At the r2SCAN+U level, A-site-ordered perovskite Cu₃Mn₄ThO₁₂ (remark: metallic, and in good metals electrons carry most of the heat) shows a ratio of bulk modulus to shear modulus of 2.36, a longitudinal sound velocity of 6.91 km/s, a transverse acoustic velocity of 3.60 km/s, an average elastic wave velocity v_m of 4.02 km/s, a Debye temperature of 556 K and a κ_L,min of 1.7 W m⁻¹ K⁻¹.
According to r²SCAN, LaRh₃Zn₂ (#191) (remark: metallic, and in good metals electrons carry most of the heat) has a ratio of bulk modulus to shear modulus of 2.38, a longitudinal sound velocity of 4.96 km/s, a transverse acoustic velocity of 2.57 km/s, an average elastic wave velocity v_m of 2.88 km/s, a Debye temperature of 332 K and a κ_L,min of 0.84 W m⁻¹ K⁻¹.
According to r²SCAN, Pt₇InSi₂ (#139) (remark: metallic, and in good metals electrons carry most of the heat) has a ratio of bulk modulus to shear modulus of 3.21, a longitudinal sound velocity of 4.41 km/s, a transverse acoustic velocity of 2.07 km/s, an average elastic wave velocity v_m of 2.33 km/s, a Debye temperature of 277 K and a κ_L,min of 0.76 W m⁻¹ K⁻¹.
According to r2SCAN+rVV10, (H₃O)₂SiF₆·2H₂O (#14) has a ratio of bulk modulus to shear modulus of 2.67, a longitudinal sound velocity of 3.69 km/s, a transverse acoustic velocity of 1.84 km/s, an average elastic wave velocity v_m of 2.07 km/s, a Debye temperature of 303 K and a κ_L,min of 1.0 W m⁻¹ K⁻¹.
According to r²SCAN, TiFeCoSi (#216) (remark: metallic, and in good metals electrons carry most of the heat) has a ratio of bulk modulus to shear modulus of 1.64, a longitudinal sound velocity of 7.46 km/s, a transverse acoustic velocity of 4.33 km/s, an average elastic wave velocity v_m of 4.80 km/s, a Debye temperature of 632 K and a κ_L,min of 1.8 W m⁻¹ K⁻¹.
At the r²SCAN level, CaRu₂CP (#63) (remark: metallic, and in good metals electrons carry most of the heat) shows a ratio of bulk modulus to shear modulus of 2.42, a longitudinal sound velocity of 6.53 km/s, a transverse acoustic velocity of 3.37 km/s, an average elastic wave velocity v_m of 3.77 km/s, a Debye temperature of 459 K and a κ_L,min of 1.2 W m⁻¹ K⁻¹.
At the r²SCAN level, YAg5 (F-43m) (remark: metallic, and in good metals electrons carry most of the heat) shows a ratio of bulk modulus to shear modulus of 3.21, a longitudinal sound velocity of 3.85 km/s, a transverse acoustic velocity of 1.81 km/s, an average elastic wave velocity v_m of 2.03 km/s, a Debye temperature of 225 K and a κ_L,min of 0.57 W m⁻¹ K⁻¹.
At the r²SCAN level, YSc₃Mg₃ (#176) (remark: metallic, and in good metals electrons carry most of the heat) shows a ratio of bulk modulus to shear modulus of 1.98, a longitudinal sound velocity of 5.32 km/s, a transverse acoustic velocity of 2.92 km/s, an average elastic wave velocity v_m of 3.26 km/s, a Debye temperature of 331 K and a κ_L,min of 0.72 W m⁻¹ K⁻¹.